Computed values

Task: estimate the HSE06 result for tetragonal Br$_4$Cl$_2$Cs$_2$KMo (space group I4/mmm, No. 139).
Answer: calculated band gap 3.39 eV

Task: estimate the HSE06+D3 result for TeAsI (space group P21/m).
Answer: average volume per atom 33.2 Å3/atom

Q: What does SG4 give for Cl substituting for Te (site 1 of 4) in ZrSeTe (space group Cm) (1 in 12) (remark: doubtful: it includes the strain energy of another functional's geometry)?
A: The substitution energy E$_{sub}$ is -1.28 eV.

Q: What does HSE06 give for the (101) surface of scheelite O$_4$SrW (space group I4$_1$/a, No. 88) (slab thickness = 9.8 Å)?
A: The conduction band minimum below the vacuum level is 0.85 eV.

Task: estimate the r²SCAN result for NaLi3Au4Br8 (space group R-3m).
Answer: calculated band gap 2.98 eV

Task: estimate the PBEsol result for hexagonal Co$_6$Si$_6$Zr (space group P6/mmm, No. 191).
Answer: lattice parameter along the a axis 4.849 Å, c lattice constant 7.473 Å, D$_{calc}$ 6.692 g/cm³, mean nearest-neighbour distance 2.350 Å and minimum distance between any two atoms 2.329 Å

Task: estimate the PBEsol result for the (001) surface of LiYF4 (space group I41/a) (13.3 Å film).
Answer: specific surface energy 0.71 J m-2

Q: What does HISS give for triclinic ordered Mg$_{0.2}$Cd$_{0.8}$S$_{0.6}$Se$_{0.4}$ (space group P1, No. 1)?
A: The calculated largest gap near E$_F$ is 2.194 eV and the calculated E$_{LUMO}$ − E$_{HOMO}$ is 2.194 eV.

Task: estimate the PET-OMAD-S (machine-learned potential) result for the $\mathrm{Ga_{Zn}}$ defect in rhombohedral BaIrNiZn (space group R3m, No. 160) (substitution level 1/8).
Answer: substitution energy E$_{sub}$ -0.55 eV

Q: What does PBEsol give for the (100) surface of tetragonal NiRhTaZn (space group I$\bar{4}$m2, No. 119) (slab thickness = 3.9 Å)?
A: The vacuum work function is 4.67 eV.

Task: estimate the TM result for In3Au2Sb5 (space group C2/m).
Answer: calculated band gap 0.00 eV

Task: estimate the HSE12 result for BaFeCoP2 (space group I-4m2).
Answer: density of states within about 0.4 eV of the Fermi energy 0.257 states/eV per atom

Q: What does BEEF-vdW give for orthorhombic ordered Cd$_{0.25}$Zn$_{0.75}$S$_{0.25}$Te$_{0.75}$ (space group Amm2, No. 38)?
A: The formation energy per atom is -0.53 eV/atom.

Q: What does MS-B86bl give for the (100) surface of tetragonal Sb$_2$SnSr$_2$ (space group P4/mbm, No. 127) (slab thickness = 4.1 Å) (remark: doubtful: it includes the strain energy of another functional's geometry)?
A: The specific surface energy is 0.52 J m-2.

Q: What does rSCAN give for the $\mathrm{Al_{Sn}}$ defect in α-Sn (12.5% Al-doped)?
A: The density of states within about 0.4 eV of the Fermi energy is 0.372 states/eV per atom.

Q: What does vdW-DF3-opt2 give for a neutral Al vacancy (next to 3 P and 1 Sb) in Al2PSb (space group R3m) (72-atom cell)?
A: The calculated E$_{LUMO}$ − E$_{HOMO}$ is 0.000 eV.